Calculated properties

According to r²SCAN, Ba₂CaFe₂O₉Ru (No. 164) (remark: doubtful: the cell and its end members may not have kept one structure) has an energy of mixing from Ba3RuFe2O9 and Ca3RuFe2O9 in the P-3m1 structure of 13.03 meV/atom.